Simulation summary

hydroxylated wurtzite ZnO(0001) surface with 5.6 OH per nm² in bridge sites, Zn atom (in HOZn; bonded to O, and to 2 O of the surface) of the adsorbed product of the step O-ZnEt* + OH → O-Zn(OH)* + Et (earlier: ZnEt2 binds at O-H and loses Et as C2H6), surface coverage 0.92 nm⁻² by r2SCAN+rVV10 (remark: the slab has an unscreened polarization field; the product may have lower forms) → Zn-O bond distance 1.94 Å, shortest adsorbate–surface Zn–O distance 1.82 Å, longest Zn–O(surf) bond length 1.92 Å, height z (z = 0 at the top heavy atom of the adsorbate-free surface) 0.8 Å